Simulation summary

At the PBEsol (partly with r2SCAN force constants) + T-matrix and Boltzmann transport level, Ni incorporated on the C sublattice in 3C-silicon carbide (neutral point defects, number density 1·10²⁰ cm⁻³) (remark: the same calculation in r2SCAN missed its lab check; from a small supercell, whose images affect the defect strongly; the force constants are rough) shows a mean phonon-defect scattering rate at 2 THz (force-constant perturbation only) of 19 ns⁻¹, a mean phonon-defect scattering rate at 3 THz (force-constant perturbation only) of 520 ns⁻¹, a mean phonon-defect scattering rate at 4 THz (force-constant perturbation only) of 310 ns⁻¹, a mean phonon-defect scattering rate at 6 THz (force-constant perturbation only) of 230 ns⁻¹, a mean phonon-defect scattering rate at 8 THz (force-constant perturbation only) of 170 ns⁻¹ and a mean phonon-defect scattering rate at 12 THz (force-constant perturbation only) of 150 ns⁻¹.